Calculated properties

Zr at the Σ9 (114)[1-10] symmetric tilt grain boundary in fcc Cu, most stable site, one solute atom per 1.08 nm² | r2SCAN | nearest Cu neighbor distance of the Zr solute: 2.64 angstrom | Q$_{Bader}$(Zr solute): 1.58 e | Voronoi volume V$_{V}$ of solute Zr: 14.2 Å³